{"formula": "Hf(OMe)4 adsorbed on amorphous SiO2 with 4.1 Si-CH3 per nm²", "case": "molecularly adsorbed at 0.69 per nm²", "xc": "r2SCAN+rVV10", "remark": "not checked against measurements; one small patch, and a learned potential made the glass; counts from the monomer, though the vapour can be largely dimers", "Ead (negative values indicate attraction to the surface) [eV]": -1.03}